Calculated properties

1. C [Fd-3m], interstitial C at the perfect 60° dislocation, Burgers vector 1/2⟨110⟩, line along ⟨110⟩, glide plane (111), core structure: glide set, with a 5/7 ring and its core atoms paired along the line, one defect per 10.1 Å of line: HSE06 on r2SCAN geometries (remark: the same calculation in r2SCAN missed its lab check in Si) E_b to the dislocation (q = 0, E_b > 0 attractive) 8.14 eV, E_b to the dislocation (q = +1, E_b > 0 attractive) 7.89 eV, E_b to the dislocation (q = -1, E_b > 0 attractive) 9.29 eV
2. F elimination from adsorbed SiHF2 to adsorbed SiHF on Si-terminated ZrSi2(021) (lattice axes c < a < b): rev-vdW-DF2 (remark: this method missed its lab check) activation energy (E_a) relative to the adsorbed reactant state 0.97 eV